Calculated properties

| compound | case | method | remark | thermochemical threshold at 0 K [eV] |
|---|---|---|---|---|
| the gas-phase dissociative ionization e⁻ + SiF3(NHtBu) → SiF3⁺ + NHtBu + 2 e⁻ | - | CCSD(T)//ωB97X-D3(BJ) | not checked against measurements | 14.00 |
| gas-phase ion-pair formation e⁻ + Ru(vtms)(CO)4 → Ru(vtms)(CO)3⁻ (rearranged) + CO⁺ + e⁻ | vtms: vinyltrimethylsilane | PBE0-D3(BJ)//ωB97X-D3(BJ) | not checked against measurements | 13.54 |
| the gas-phase dissociative ionization e⁻ + Fe(cod) → Fe⁺ + cod + 2 e⁻ | cod: 1,5-cyclooctadiene | r²SCAN-D4//ωB97X-D3(BJ) | not checked against measurements; a ground state's spin is unsure | 9.64 |
| the gas-phase dissociative ionization e⁻ + PtMe3(NH2) → PtMe2(NH2)⁺ + CH3 + 2 e⁻ | - | CCSD(T)//ωB97X-D3(BJ) | not checked against measurements | 9.37 |
| the gas-phase dissociative ionization e⁻ + SiF3(iPr-amd) → SiF3 + iPr-amd⁺ (rearranged) + 2 e⁻ | iPr-amd: N,N'-diisopropylacetamidinato | PBE0-D3(BJ)//ωB97X-D3(BJ) | not checked against measurements | 10.22 |
| the gas-phase dissociative electron attachment e⁻ + TeCl(NHtBu) → Te(NHtBu)⁻ + Cl | - | CCSD(T)//ωB97X-D3(BJ) | not checked against measurements | 1.11 |
| gas-phase dissociative ionization e⁻ + MoOCl(NEtMe) → MoO(NEtMe)⁺ + Cl + 2 e⁻ | - | CCSD(T)//ωB97X-D3(BJ) | not checked against measurements; some of this molecule's thresholds have a large triples correction; a ground state's spin is unsure | 11.57 |
| gas-phase dissociative ionization e⁻ + SiMe2F(NHSiMe3) → SiMe2(NHSiMe3)⁺ + F + 2 e⁻ | - | CCSD(T)//ωB97X-D3(BJ) | not checked against measurements | 12.43 |